Simulation summary

When ordered PbS₀.₆Se₀.₄ (C2/m, No. 12) is calculated with r2SCAN meta-GGA (remark: doubtful), the conduction-band effective mass is 0.16 m_0.